First-principles data

| formula | space group | system | method | remark | result |
|---|---|---|---|---|---|
| wurtzite AlN with 16.7% Dy on the cation sublattice | - | no applied stress, one SQS realization with cell contents Al₄₀Dy₈N₄₈ | r2SCAN | the same calculation in r2SCAN+rVV10 missed its lab check | optical permittivity perpendicular to c 4.74; optical permittivity along c 4.88 |
| TiN(100) (clean surface) | - | reaction MoCl5 → MoCl4* + Cl* at a full inhibitor layer of benzotriazole (bound by benzotriazole → C6H4N3* + ½ H2; 5.0 per nm²), less one molecule per cell,, 1.78 nm² of surface per supercell | optB88-vdW//r2SCAN+rVV10 | not checked against measurements; the top may be a constrained point on the way into the layer | transition-state energy (relative to the separated reactants) 0.37 eV; shift of the transition-state energy by the inhibitor (inhibited less uninhibited surface, each at its best site) 5.44 eV |
| amorphous Ga2O3 | - | Ga atom (bonded to 5 O; 3.88 Å from the defect) at an O vacancy (charge +2; the missing O was bonded to 3 Ga; nearest metals Ga at 2.2 Å, Ga at 2.3 Å, Ga at 2.7 Å, Ga at 3.3 Å and Ga at 3.8 Å) | HSE06 on r2SCAN geometries | such values missed their lab check; a learned potential made the glass | quadrupole coupling C_Q of ⁷¹Ga 19.1 MHz |
| a-In–Ga–Zn–O with cation ratio In:Ga:Zn = 2:1:3 | - | O atom (bonded to 2 In, 1 Ga and 1 Zn; 3.03 Å from the defect) at interstitial H (charge -1; as H on metal; nearest metals In at 1.8 Å, In at 2.5 Å, In at 2.9 Å, In at 3.2 Å and Zn at 3.3 Å) | HSE06 on r2SCAN geometries | such values missed their lab check; a learned potential made the glass; usually not the lowest form at this charge | quadrupole coupling C_Q of ¹⁷O 2.55 MHz |
| alpha-aluminum oxide | R-3c | H in an interstitial position (Hᵢ), charge 0, spin 1/2, about S6 symmetry, nucleus: O with 4 Al at 1.86 to 1.98 Å and 1 H at 2.03 Å, 2.03 Å from the atom with the most spin, mean of 6 alike | HSE06 | this charge is never the stable one | net p spin on the atom (in its PAW sphere) 0.042 electrons |
| cleavage of the Si-N bond in Si(OH)₃-NH₂ (Si3N4 cluster model) by aqueous HF in the presence of acetic acid | - | associative reaction path, 1 M etchant as a preformed complex, 3 added explicit waters | r2SCAN-D4/SMD//B3LYP-D4 | this method missed its lab check | Gibbs energy of the reactant complex relative to the separated reactants (25 °C) -21.0 kJ/mol; Gibbs energy of the first transition state relative to the separated reactants (Si-F forms, 25 °C) -6.8 kJ/mol; Gibbs energy of the intermediate relative to the separated reactants (adduct, 25 °C) -49.9 kJ/mol; Gibbs energy of the second transition state relative to the separated reactants (Si-N breaks, 25 °C) -37.0 kJ/mol; Gibbs energy of the product complex relative to the separated reactants (25 °C) -88.6 kJ/mol |
| titanium adatom on free-standing single-layer 1T-PtS₂ | - | - | HSE06 | the same atoms are lower as another defect; not checked against measurements | binding energy of the free neutral atom to the sheet (positive if bound) 4.21 eV |
| gaseous GeFCl3 | - | name: trichlorofluorogermane | ωB97M-V//ωB97X-D3(BJ) | not checked against measurements | adiabatic ionization energy 11.67 eV; vertical electron affinity 0.44 eV; adiabatic electron affinity 1.91 eV; anion vertical detachment energy 3.62 eV |
| NH3 adsorbed on Ru(0001) precovered with 5.9 O per nm² | - | 1.02 nm² cell | rev-vdW-DF2 | - | net Bader charge on the adsorbate 0.19 e; work function change on adsorption -0.84 eV; highest harmonic wavenumber of the adsorbate 3411 cm-1 |
| the gas-phase dissociative electron attachment e⁻ + ReO3Br → ReO3 + Br⁻ | - | - | r2SCAN-D4//ωB97X-D3(BJ) | not checked against measurements | thermochemical threshold energy at 0 K 0.48 eV |
| 4H-SiC | P63mc | B on Si's site next to a vacancy of Si, on the hexagonal site of Si and the hexagonal site of Si, net spin 1 μB at charge 0 and 0 μB at charge -1 | DD-r2SCAN | the same atoms are lower as another defect; may be a broken-symmetry spin state; the spin is unsure; such values missed their lab check | vertical emission energy if radiative (electron capture at charge 0) 1.79 eV; vertical photoionization energy (electron release from charge -1) 2.92 eV; vertical emission energy if radiative (hole capture at charge -1) 0.58 eV; vertical photoionization energy (hole release from charge 0) 1.71 eV |
| gaseous TMCTS | - | name: 2,4,6,8-tetramethylcyclotetrasiloxane | binary-encounter-Bethe (BEB) theory on Hartree-Fock orbitals with an ωB97M-V threshold | not checked against measurements | electron-impact ionization rate coefficient (Maxwellian electrons, kT = 2 eV) 2.9e-16 m³/s; electron-impact ionization rate coefficient (Maxwellian electrons, kT = 3 eV) 3.1e-15 m³/s; electron-impact ionization rate coefficient (Maxwellian electrons, kT = 5 eV) 2.6e-14 m³/s; electron-impact ionization rate coefficient (Maxwellian electrons, kT = 10 eV) 1.6e-13 m³/s |